Simulation summary

According to DFT-r2SCAN, FK6O3 (space group P21/m) has a heat of formation of -1.43 eV/atom.

At the DFT-HSE06 level, FHMnO (space group R3m) shows a computed smallest valence-to-conduction band separation at the same k-point of 4.04 eV.

At the DFT-r2SCAN level, the 119Sn Mössbauer resonance in Nb6Sn6Zr (space group P6/mmm) shows an average isomer shift relative to CaSnO3 or SnO2 of 1.79 mm/s.

According to DFT-r2SCAN, TbPtSn (space group Pnma) has a plasma energy of 3.75 eV, an RMS Fermi velocity of 5.13 ×10⁵ m/s, a resistivity–mean free path product (ρλ) of 19.2 ×10⁻¹⁶ Ω m², a minimum plasma frequency of 3.06 eV, a maximum plasma frequency of 4.68 eV and an electrical resistivity times electron mean free path (ρ·λ) for transport along the best axis of 12.0 ×10⁻¹⁶ Ω m².

According to r2SCAN+U+rVV10, FeTa2F12 (space group P-1) has a C45 of 0.3 GPa, a C46 of 0.5 GPa and a C56 of -5.2 GPa.

According to DFT-r2SCAN, F6SrTc (space group R-3) has a heat of formation of -3.17 eV/atom.

At the DFT-r2SCAN level, NSc2SnY (space group P4/mmm) shows a Bader volume averaged over Y sites of 15.6 Å^3, a Bader volume averaged over Sc sites of 12.4 Å^3, a Bader volume averaged over Sn sites of 40.0 Å^3 and a Bader volume averaged over N sites of 15.2 Å^3.

According to r2SCAN+rVV10, GdSbZr (space group I4/mmm) has a net magnetization of 1.19 T and a spin polarisation P(EF) of -18 %.

According to r2SCAN+rVV10, BiSc6Te5 (space group C2/m) has a Bi 6s partial density of states at the Fermi level per eV per Bi atom of 0.006, a Bi 6p partial density of states at the Fermi level per eV per Bi atom of 0.10, a Sc 3d partial density of states at the Fermi level per eV per Sc atom of 1.16, a Te 5s partial density of states at the Fermi level per eV per Te atom of 0.006 and a Te 5p partial density of states at the Fermi level per eV per Te atom of 0.062.

At the DFT-r2SCAN level, Ba3Sc2Cr2As2O5 (space group I4/mmm) shows a K0 of 85 GPa.

At the r2SCAN+rVV10 level, Au4Ba3Sb4 (space group C2/m) shows a per-atom electron population of the occupied Ba(5p) states of 6.0, a Ba 5p-band center vs. EF (occupied states) of -14.11 eV, a per-atom electron population of the occupied Au(5d) states of 9.7, an Au 5d-band center vs. EF (occupied states) of -5.02 eV, a per-atom electron population of the occupied Sb(5s) states of 1.8 and a Sb 5s-band center vs. EF (occupied states) of -9.82 eV.

At the DFT-r2SCAN level, MoRuZn (space group I4mm) shows a real part of the dielectric constant at a wavelength of 633 nm of 5.1 and an ε2 at 633 nm of 24.

According to r2SCAN+rVV10, C13H6Br2ClN2O3Re (space group P-1) has a NN Re–Cl separation of 2.50 Å.

At the DFT-r2SCAN level, La2Pd2Si3 (space group Cmcm) shows an atomic volume of 20.2 A^3/atom.

According to DFT-r2SCAN, Bi2Pt3Sb (space group Cmcm) has a reflectance at 450 nm of 58 %, a reflectance at 550 nm of 68 %, a reflectance at 633 nm of 73 % and a reflectance at 650 nm of 74 %.

At the DFT-r2SCAN level, Ba3Nb6Si4O26 (space group P-62m) shows a Bader partial charge averaged over Ba sites of 1.67 e, a Bader partial charge averaged over Nb sites of 2.95 e, a Bader partial charge averaged over Si sites of 3.34 e and a Bader partial charge averaged over O sites of -1.39 e.